Computed values

C-site Al (Al(C)) in 21R-silicon carbide in R3m (3a (0, 0, 0.27)) was studied in r2SCAN with HSE06 band edges (remark: further charges may be stable), where its transition level above valence band (0/-1) equals 2.35 eV and its transition level below conduction band (0/-1) equals 0.38 eV. Experimentally, SiC (6H, P63mc) has a defect level above the valence band of 240 meV (for Al, 298 K, acceptor). Experimentally, SiC (phase not stated) has a defect level above the valence band of 260 meV (for Al, acceptor). Within DFT-HSE06, Na-site Sm (Sm(Na)) in Na2CuH3 in Cmce (at (0, 0.05, 0.15), Wyckoff 8f) (remark: 4f levels left out) is found to have a transition level above valence band (-1/-2) of 3.60 eV and a transition level below conduction band (-1/-2) of 0.05 eV. Within r2SCAN+rVV10 with HSE06 band edges, Zn-site Al (Al(Zn)) in CdZnSe2 in P3m1 is found to have a transition level above valence band (+1/0) of 1.74 eV and a transition level below conduction band (+1/0) of 0.02 eV. Within r2SCAN+rVV10 with HSE06 band edges, N on Se's site in Ca2Bi2Se5 in P-3m1 (site 2d at 1/3 2/3 0.41) (remark: further charges may be stable) is found to have a transition level above valence band (0/-1) of 0.06 eV and a transition level below conduction band (0/-1) of 1.38 eV.